Nb2Ti3Si4 in P2_1/c; r2SCAN; volume: 15.1 Å³ per atom
In2Sb2S3Te3 in P2/m, +3.6% shear strain between [100] and [010]; r2SCAN+D3(BJ); average nearest-neighbour interatomic distance: 2.704 Å; shortest S nearest-neighbour distance: 2.528 Å; longest S bond length in the first coordination shell: 3.110 Å
ordered Cu2Si0.5Ge0.5S3 in P1; TASK; hole conductivity effective mass (directional harmonic mean): 0.652 mₑ
AlBNP in C2/m, at 5 GPa; vdW-DF2; effective mass of electrons: 0.64 mₑ
MnAl6Sn2 in P-62m; PBEsol; ΔH_f: -0.03 eV/atom
MnFe4Co2Pd in I4/mmm; PBEsol; bulk modulus B: 201 GPa
Mo2PdNiSi2 in F-43m; PBEsol; magnetic moment per atom: 0.17 μB/atom
BiFeO3 in P4mm, -1.5% uniaxial strain along [100]; HSE06; maximum atom-resolved spin moment: 4.082 μB [measured: unstrained BiFeO3 (perovskite, R3c): ordered moment = 3.7 μB (for Fe, neutron diffraction)]
21H-SiC in P3m1, +2% biaxial strain in the (0001) plane, other dimensions held; GFN1-xTB (tight binding); calculated band-gap energy: 2.00 eV [measured: unstrained SiC (4H, P63mc): band gap = 3.26 eV (300 K)]
CrPt5As in P4/mmm; PBEsol; volume: 15.4 Å³ per atom
W3Si2 in P4/mbm; vdW-DF-cx; density of electronic states g(E) within roughly 0.2 eV on either side of the Fermi level: 0.492 states/eV per atom
ordered W0.5Mo0.5S1.5Se0.5, 2D form, +1% uniaxial strain in its plane, at right angles to a shortest lattice vector; r2SCAN (remark: doubtful); electron affinity: 4.44 eV
ordered CdAl1.5Ga0.5Te4 in C2; HSE06; effective mass of electrons: 0.19 mₑ
CTe2 in Pbcn, -1.2% biaxial strain in the (001) plane; HSE06+D3 (remark: doubtful); effective mass of electrons: 0.70 mₑ
Sr3PtAl2InPb2 in Amm2; PBEsol; density of electronic states g(E) within roughly 0.2 eV on either side of the Fermi level: 0.391 states/eV per atom
CdHfN2 in I41/amd, on the lattice of ZnHfN2; HSE06; calculated min. direct gap: 3.444 eV; median photon energy hν for optical transitions: 7.028 eV